According to DFT-LDA, LiVO2 in I41/amd has a density of states within about 0.4 eV of the Fermi energy of 0.564 states/eV per atom and a maximum atom-resolved spin moment of 1.405 μ_B.
According to DFT (PBEsol), NbO2 in I41/amd (+3% uniaxial strain along [001]) has an average lateral strain of -0.168 %.